A surface Mo atom (bonded to 2 O and 10 Mo, and to N of the adsorbate; 1.0 Å below the adsorbate-free surface's top heavy atom) beside the adsorbed product of the step SiH3(NiPr2) → SiH3* + NiPr2* on Mo(110), with half a layer of O in threefold hollows (2×1) (coverage 0.89 per nm²) was studied in r2SCAN+rVV10 (remark: the product may have lower forms), where its length of the shortest molybdenum–oxygen bond equals 2.04 Å, its longest Mo-O bond distance equals 2.08 Å, its min. Mo-Mo bond distance equals 2.54 Å, its maximum Mo–Mo bond length equals 3.30 Å and its Mo–N bond length to the adsorbate equals 2.28 Å.